According to DFT (PBE), WReO6 (space group P4/mmm) (+1.5% biaxial strain in the (001) plane, other dimensions held) has a DOS within ~0.2 eV of E_F of 0.178 states/eV per atom, an elastic strain energy of 11.68 meV atom⁻¹ and a ⟨σ_∥⟩ (tension positive) of 8.981 GPa.
At the DFT (PBEsol) level, tetragonal O9SeW2 (space group P4/mmm) (remark: doubtful: the average over energy may be far from the value at the Fermi level itself, and can even change the other way) shows a DOS within ~0.4 eV of E_F of 0.322 states/eV per atom.